When a surface Ru atom (bonded to 6 Al and 4 Ru, and to Mg of the adsorbate; level with the adsorbate-free surface's top heavy atom; one of 2 alike) beside reacted MgCp2 (split into C5H5Mg (on Al and Ru) and C5H5 (on Ru)) on clean (110)-oriented RuAl surface (adsorbate coverage of 1.00 per nm²) is calculated with r2SCAN ΔSCF on r2SCAN+rVV10 geometries (remark: its lab check passed, but had no case like this; other products may be lower), the Ru 3d5/2 CLS relative to the substrate component is -0.14 eV, the Ru 3d5/2 initial-state shift vs. the substrate line is -0.01 eV and the final-state relaxation term in BE(Ru 3d5/2) − BE(substrate Ru 3d5/2) is -0.13 eV.